DFT results

HfO₂ (Pca2₁), point defect Fᵢ; r²SCAN, against HSE06's band edges; defect donor level below the conduction band edge 4.51 eV; acceptor level above the VBM 1.58 eV; distance of the deepest charge transition level from the closer band edge 1.58 eV
HfCuGe (P6̄2m); r2SCAN; mass per unit volume 11.01 g/cm3; formation energy ΔE_cp relative to the most competing phases 89 meV per atom; E_coh per atom 5.17 eV atom⁻¹; electronic density of states at the Fermi level N(E_F) 0.60 per eV per atom
ordered SrSe₀.₅S₀.₅ (R3̄m); r²SCAN+rVV10; magnetic moment per atom 0.00 μB per atom
Rh2Sb (Pnma); r2SCAN; mass per unit volume 11.26 g/cm3; formation energy ΔE_cp relative to the most competing phases 6 meV per atom; E_coh per atom 4.82 eV atom⁻¹; electronic density of states at the Fermi level N(E_F) 0.61 per eV per atom
SnBi (Fm-3m); r2SCAN; enthalpy of formation 0.10 eV atom⁻¹
In2(CN2)3 (R-3c); HSE06; theoretical energy gap 3.38 eV
body-centered cubic Nb; r2SCAN; modulus of rigidity (G) 24 GPa; Young's modulus E 69 GPa; vs measured: shear modulus 38 GPa (bcc), Young's modulus 103 GPa (bcc, 298 K)
ZnGaGeAs₃ (Cm); r²SCAN+rVV10; theoretical energy gap 0.24 eV
RbCd4As3 (R-3m); r2SCAN; enthalpy of formation -0.35 eV atom⁻¹
LaMgSn2 (I-42m), compare: mixture; LDA against the same mixture relaxed again; LDA energy relative to the mixture of competing phases -17 meV per atom
B19 VPt; r2SCAN; bulk modulus B 222 GPa
Ni₃Pt₇ (C2/m); r2SCAN; magnetic moment per atom 0.49 μB per atom